Formula & Symmetry & System & Method & Magnetic moment [μB/atom] \\
\hline
tetragonal FeMnNi$_{2}$ & P4/mmm & - & DFT-HSE06 & 1.98 \\
IrCo2Pt & R-3m & (11-20) surface, 4.0 Å film & SOGGA & 1.13 \\